With rev-vdW-DF2, we obtain for Ge3PbSe6 in Pm, no. 6 (remark: doubtful: the cell and its end members may not have kept one structure) an energy of mixing from Ge2Se3 and Pb2Se3 in the R-3m structure of 35.24 meV/atom.